Ni substituting for Si at the coincidence interface of Si-terminated NiSi2(111) with Ti-terminated TiN(111), one antisite in an interface area of 0.88 nm², surface-cell ratio 7:12, relative rotation 10.9°, mismatch accommodated in TiN (-2.8%, -2.8%) by DFT-PBEsol (remark: not checked against measurements; an idealized interface, with no sites tried inside the TiN) -> segregation energy from a substitutional site in bulk NiSi2 (negative if bound) (most stable site) 0.25 eV
Al-for-Ni substitution at the Σ5 (310)[001] STGB of fluorite NiSi₂, one segregated atom for every 0.92 nm² of boundary by DFT-PBEsol (remark: not checked against measurements) -> segregation energy from a substitutional site in bulk NiSi2 (negative if bound) (most stable site) -2.05 eV